Computed values

SmCuAl [P-62m] by r2SCAN (remark: 4f moments left out) => magnetic moment 0.0 μ_B/atom
Bi6CoO12 [P-1] by HSE06 => calculated VBM–CBM gap 1.0 eV
V3BO6 [Pnma], (101) surface by r2SCAN => vacuum work function 4.3 eV
Ba4LaO(BO3)3 [Cm] by HSE06 => calculated minimum direct energy gap 5.47 eV
K1 Pb4 Se5 [C2/m] by r2SCAN => root-mean-square band velocity at EF 2.34 10⁵ m/s
Ti6ON2 [P42/mnm], (210) surface by r2SCAN => vacuum work function 3.9 eV
Co1 Ni1 Si1 [Pnma], (100) face by r2SCAN => surface energy γ 2.1 J/m²
Ge3 Sc5 [P63/mcm] by linear response in r²SCAN => electron-phonon coupling constant 0.22